With HSE06 on r2SCAN geometries, we obtain for an O atom (bonded to 1 In, 1 Ga and 1 Zn at 1.85 to 2.10 Å) in amorphous InGaZnO4 of low density (5.53 g/cm³) (defect-free, quenched sample 5) (remark: such values missed their lab check; a learned potential made the glass) a ¹⁷O quadrupole coupling C_Q (eQV_zz/h) of 6.99 MHz.